Computed values

We ran PBEsol on neutral Ca_Ti in tetragonal intermetallic CaTi2Ir2 (space group #139) (25-atom host supercell) and found that its density of states within about 0.4 eV of the Fermi energy is 0.688 states/eV per atom. We ran r2SCAN+rVV10 on Cl_Se (site 1 of 3) in orthorhombic W3TaS2Se6 (space group #25) (on 1 of 12 sublattice sites) and found that its ΔE_sub is 0.3 eV. We ran PBEsol+SOC on rhombohedral Fe3LaB4O12 (space group #155) (remark: not the ground state) and found that its maximum local spin moment is 4.055 μ_B and its magnitude of the largest atomic orbital magnetic moment is 0.018 μ_B. When the (001) surface of Ba3Ca4 (space group I4/mmm) (15.5 Å film) is calculated with PBEsol, the surface energy γ is 0.4 J/m².